hydroxylated monoclinic ZrO2(001), with 7.5 bridging OH per nm², surface Zr atom (bonded to 6 O; 1.2 Å below the surface's top heavy atom; one of 4 alike) / r2SCAN+rVV10 / smallest bonded Zr–O distance: 1.96 Å / Zr-O bond length (max): 2.22 Å